First-principles data

When the aqueous oxidation of the Si-H bond of Si(OSiH3)(SiH3)2-H (a cluster model of silicon's native oxide) by H2O2 with F⁻ (3 additional explicit water molecules, 1 M preassociated etchant, stepwise oxidation) is calculated with r²SCAN-D4/SMD//B3LYP-D4 (remark: this method missed its lab check), the Gibbs free energy of activation ΔG‡ at 25 °C for the greatest climb from the reactants or any previously reached minimum is 49.8 kJ mol⁻¹ and the log₁₀(k_TST/s⁻¹) per bond (25 °C, [preassociated etchant] = 1 M) is 4.1. We ran r²SCAN+rVV10//rev-vdW-DF2 on the reaction Al(CH3CH(CH2)CH3)3(g) + Ru(chd)(CO)3(g) → RuAl(s) + chd(g) + 3 CH3C(CH2)CH3(g) + 3 CO(g) + 3/2 H2(g) (chd: 1,3-cyclohexadiene) (remark: this method missed its lab check, putting depositions too far uphill) and found that its ΔEel for the reaction is 3.96 eV, its ΔG at 200 °C with each gas at 1 bar is -1.21 eV, its ΔG at 300 °C with each gas at 1 bar is -2.15 eV and its ΔG at 400 °C with each gas at 1 bar is -3.09 eV. When a single Ti atom adsorbed on the Mo(110) surface at a biaxial tensile strain of 3% is calculated with transition-state theory on RPBE with r²SCAN+rVV10's prefactor (remark: not checked against measurements), the hopping rate per path in the easiest direction at 25 °C is 1.2e+07 s⁻¹, the hopping rate per path in the easiest direction at 100 °C is 1.5e+08 s⁻¹, the hopping rate per path in the easiest direction at 250 °C is 2.5e+09 s⁻¹ and the hopping rate per path in the easiest direction at 400 °C is 1.2e+10 s⁻¹. When an O atom (bonded to 3 In and 1 Ga; 2.61 Å from the defect) at an O vacancy holding one H (charge -1; as H on metal; the missing O was bonded to 3 In and 1 Zn; nearest metals In at 1.8 Å, In at 2.1 Å, Zn at 2.2 Å, In at 2.3 Å and Ga at 3.2 Å) in amorphous indium gallium zinc oxide with an atomic ratio of In:Ga:Zn = 2:1:1 is calculated with r2SCAN (remark: such values missed their lab check; a learned potential made the glass; it may ionize in a larger cell; metals trap two of the electrons, and in HSE06 such forms are almost never as stable as charge +1), the ¹⁷O NMR quadrupolar coupling parameter C_Q is -1.96 MHz and the η (EFG) is 0.71. When the 4H polytype of SiC (P6₃mc) with cadmium substituted for 2.78% of its carbon atoms (1.3×10²¹ dopants per cm³) (ordered array of neutral impurities on hexagonal (h) sites, 4 nearest-neighbor Si, pure host's r2SCAN lattice, local symmetry 3m, spin-orbit coupling neglected) is calculated with r2SCAN (remark: not checked against measurements; another form is close in energy, and other methods may prefer it), the calculated mean energy of the third-lowest impurity band in the gap (above the valence band edge) is 2.38 eV, the calculated bottom of the third-lowest impurity band in the gap (above the valence band edge) is 2.00 eV, the calculated top of the third-lowest impurity band in the gap (above the valence band edge) is 2.63 eV, the filling of the third-lowest impurity band in the gap is 20 %, the share on Cd of the third-lowest impurity band in the gap is 27 % and the share on Cd's neighbors of the third-lowest impurity band in the gap is 28 %. We ran B3LYP-D4/C-PCM on the reaction of Si(OH)2F-OH with OH⁻ in water that cleaves its Si-O bond (extra explicit waters: 3, etchant: 1 M, mechanism: associative) (remark: this method missed its lab check) and found that its Gibbs free energy increase at 25 °C between the two points that define the ωB97M-V barrier is 64.8 kJ mol⁻¹. When W substituted on the Sc site at the Al3Sc (L1₂) Σ3 (112)[1-10] symmetric tilt boundary (1.22 solutes per nm² of boundary) is calculated with r2SCAN, the minimum W-Al distance is 2.66 Å, the Bader charge of the W solute is -3.63 e and the solute-induced expansion normal to the boundary (relative to the clean boundary) is -0.10 Å. We ran HSE06 on an oxygen vacancy paired with aluminum-site gallium in sapphire (Al2O3) (charge -1, spin 1/2, about C1 symmetry, nucleus: O with 4 Al at 1.85 to 2.02 Å, 2.96 Å from the atom with the most spin) and found that its oxygen-17 hyperfine interaction tensor eigenvalue closest to zero is -37.2 MHz, its ¹⁷O HFC principal value Aii (second largest in magnitude) is -37.3 MHz, its largest-magnitude principal value of the ¹⁷O hyperfine tensor is -54.6 MHz and its A_iso^core(¹⁷O) is 3.99 MHz. When the aqueous cleavage of the Si-Ge bond of Si(OH)3-Ge(GeH3)3 (a cluster model of SiGe) by F⁻ (3 further explicit waters, etchant at 1 mol/L, associative path) is calculated with r²SCAN-D4/SMD//B3LYP-D4 (remark: this method missed its lab check), the relative Gibbs energy of the pre-reactive complex (25 °C, separated reactants as zero) is 6.3 kJ mol⁻¹, the Gibbs free energy of the first transition state (Si-F bond formation) relative to the separated reactants at 25 °C is 38.3 kJ mol⁻¹, the free energy of intermediate 1 (adduct) at 25 °C with respect to the separated reactants is 16.4 kJ mol⁻¹, the Gibbs energy of the Si–Ge cleavage transition state (TS2) at 25 °C measured from the reactants at infinite separation is 15.6 kJ mol⁻¹, the G(INT2) − G(separated reactants) at 25 °C (bond broken, new group on the center) is -27.0 kJ mol⁻¹ and the G_rel of the 3rd TS (H transfer, T = 25 °C, zero at separated reactants) is -7.9 kJ mol⁻¹. When the protolytic elimination of CH4 from B(CH3)3 + HI to form BI(CH3)2 in the gas phase is calculated with ωB97X-D3(BJ), the singlet TS entropy relative to isolated reactants (T = 298 K, p = 1 bar) is -157.4 J/(mol K) and the change in zero-point energy on going from the free reactants to the singlet transition state is 9.2 kJ mol⁻¹. When the reaction AlH2(dmap)* → AlH(dmap)* + H* on Al-terminated Ni2Al3(10-11) (dmap: 1-dimethylamino-2-propoxide) is calculated with harmonic transition-state theory on RPBE//rev-vdW-DF2, the log₁₀ of the forward rate constant kf (s⁻¹) at 200 °C is 8.8, the log₁₀ of the forward rate constant kf (s⁻¹) at 300 °C is 9.6, the log₁₀ of the forward rate constant kf (s⁻¹) at 400 °C is 10.2, the log10 of the backward rate constant in site⁻¹ s⁻¹ at 300 °C and unit coverages is 8.6 and the log10 of the reactive sticking probability at 300 °C is 0.0. When an O atom (neighbours Ga at 1.86 Å (which has 4 O), Zn at 1.98 Å (4 O), Zn at 2.06 Å (4 O), In at 2.25 Å (6 O)) in amorphous indium gallium zinc oxide with an atomic ratio of In:Ga:Zn = 2:1:3 (defect-free, melt-quenched sample 6, broadened by 1 eV, energy scale aligned to the experimental peak of ZnO) is calculated with r²SCAN with half a core hole (remark: such values missed their lab check; a learned potential made the glass), the O K-edge XANES onset energy at σ = 0.25 Mb is 532.52 eV, the O K-edge XAS centroid (528–548 eV) is 538.74 eV, the 1st peak energy in O K-XANES (of 2 peaks) is 535.4 eV and the position of the 2nd of 2 oxygen K-edge absorption peaks is 538.3 eV. We ran PBEsol at r²SCAN's lattice on a nitrogen vacancy paired with nitrogen-site phosphorus in wurtzite GaN [P63mc, hexagonal] (charge 0, Cs symmetry, local vibrational mode: the 2nd highest of 3, mainly a stretch of Ga-P, in a phonon gap) (remark: its lab check passed, but had no case like this) and found that its mode frequency (harmonic) is 437 1/cm. When strontium-doped HfO2 in the polar Pca2_1 phase, Sr on 6.25% of cation sites with compensating V_O on 3.12% of O sites (in-plane lattice fixed to the polar phase's (111) plane at 0% biaxial strain, most stable orientation of this phase, one Hf30Sr2O62 special quasirandom structure) is calculated with r²SCAN+rVV10, the mean net Bader charge of Sr is 1.59 e, the mean net Bader charge of Hf is 2.72 e and the mean net Bader charge of O is -1.37 e. When a C atom (in C7H12HfNO; bonded to 3 H and N; one of 2 alike) of the adsorbed product of the step O-Hf(C5H5)(NMe2)2* + H2O → O-Hf(C5H5)(NMe2)(OH)* + HNMe2 (earlier: HfCp(NMe2)3 binds at O-H and loses NMe2 as HNMe2) on amorphous Ta2O5 with 4.7 OH groups/nm² (0.79 nm⁻² coverage) is calculated with HSE06 ΔSCF on r²SCAN+rVV10 geometries (remark: not checked against measurements; one small patch, and a learned potential made the glass; the surface is metastable, as it has a lower form; the product may have lower forms), the C 1s core-level shift relative to C bonded to 3 H and one N in gas-phase CpHf(NMe2)3 is -0.53 eV. We ran HSE06 on a Si dangling bond (backed by two C and one O) with added H near the interface of SiO2 on 3C-SiC(001) (0.8 Å into the 3C-SiC from interface 1) (remark: one site in one model; shallow levels aren't counted; a lower structure may be missing) and found that its stable charge across the gap of 3C-SiC is 0.00 e. When a cluster of 4 Re atoms on a 1L h-BN sheet (not reacted with the substrate) is calculated with rev-vdW-DF2 (remark: the same calculation in r2SCAN+rVV10 missed its lab check; the flat form isn't level), the E(heaped or upright) − E(flat-lying) is 0.08 eV. We ran r²SCAN ΔSCF on r²SCAN+rVV10 geometries on an O atom (in CHO; bonded to C, and to Zn of the surface) of reacted HCOOH (split into OH (on Zn) and CHO (on O and Zn)) on hydroxylated wurtzite ZnO(0001), with 5.6 bridging OH per nm² (coverage 0.92 per nm²) (remark: not checked against measurements; the slab has an unscreened polarization field; other products may be lower) and found that its EB(O 1s) − EB(O 1s, O bonded to C in HCOOH gas) is -3.35 eV, its O 1s BE shift, initial-state part (reference: O bonded to C in gas-phase HCOOH) is -1.25 eV and its final-state contribution to the O 1s core-level shift relative to O bonded to C in gas-phase HCOOH is -2.10 eV. When β-Ga2O3 (C2/m) with Se on 5.56% of the O sites (3.2×10²¹ cm⁻³) (periodic array of neutral dopants, site beside 3 Ga (1 of them tetrahedral), at the undoped r2SCAN lattice, no spin-orbit coupling) is calculated with LAK on r²SCAN geometries (remark: not checked against measurements), the ΔEC on doping (host-core aligned) is 0.291 eV, the band-unfolding weight of the CBM state is 92 % and the selenium character of the conduction band edge is 2.8 %. When H3PO4-mediated Sc–O bond scission in the Sc2O3 model cluster ScCl2(H2O)-OSc(OH)2(H2O) in water (3 extra explicit H2O, [etchant] = 1 M, incoming ligand coordinates to the metal first) is calculated with ωB97M-V/C-PCM//B3LYP-D4 (remark: this method missed its lab check; includes the metal's uptake of water; the metal may hold too few waters; forms with a further bridge, which can be much lower, were left out), the relative Gibbs energy of the pre-reactive complex (25 °C, separated reactants as zero) is -124.6 kJ mol⁻¹, the Gibbs free energy of the first transition state (Sc-O bond formation) relative to the separated reactants at 25 °C is -122.2 kJ mol⁻¹, the ΔG(INT1) at 25 °C relative to separated reactants (scissile bond intact, incoming non-water ligand coordinated to the metal) is -192.9 kJ mol⁻¹, the free energy of intermediate 2, with the bond unbroken and a new non-aqua ligand on the metal centre, relative to the isolated reactants at 25 °C is -137.5 kJ mol⁻¹, the ΔG(separated reactants → Sc-O cleavage TS3) at 25 °C is -142.1 kJ mol⁻¹ and the ΔG(separated reactants → product complex) at 25 °C is -171.9 kJ mol⁻¹. We ran r²SCAN+rVV10 on polar orthorhombic (Pca21) HfO2 with N on 3.12% of the anion sites and H on 3.12% of the anion sites (σ = 0, Hf32O60N2H2 supercell) (remark: not checked against measurements) and found that its average high-frequency dielectric constant ε∞ is 4.85. When lanthanum-site nickel in A-type La2O3 (total magnetization (μB): 2 for q = -1, 1 for q = -2, metastable minimum for q = -2) is calculated with DD-r²SCAN + one-dimensional multiphonon theory with HSE06 coupling (remark: it has rearranged away from the named sites; one vibration describes it poorly; such values missed their lab check badly, and real capture can be far faster), the electron-capture cross section of the -1 charge state at 300 K, direct multiphonon process is 4.6e-15 cm². We ran DD-r²SCAN on a vacancy of Ge in α-quartz GeO2 [P3121] (net spin 1 μB at charge -1 and 0 μB at charge -2, in a metastable form at charge -1) (remark: one charge is never the lowest (negative U); the carrier changes its orbital on the way; one vibration describes it poorly; such barriers missed their lab check, and real ones can be far lower) and found that its classical electron-capture energy barrier from the crossing of the configuration-coordinate curves, initial charge -1 is 0.57 eV, its Eb (Marcus), electron capture, q = -1 is 0.07 eV and its Marcus hole-capture barrier, q = -2 is 0.91 eV. When an oxygen vacancy paired with silicon-site aluminum in zircon (O4SiZr) (charge +2, spin 1/2, about C1 symmetry, nucleus: Zr with 8 O at 2.10 to 2.28 Å, 2.24 Å from the atom with the most spin) is calculated with DD-PBE0 on HSE06 geometries (remark: the isotropic part lacks core polarization), the anisotropic component (A∥ − A_iso)/2 of the ⁹¹Zr hyperfine tensor is 0.26 MHz.